First-principles data

Crystal & Space group & Case & Theory & Work function [eV] \\
\hline
IrTiO$_4$(010) surface & P2$_1$/c & 4.6 Å thin film & PBEsol & 6.29 \\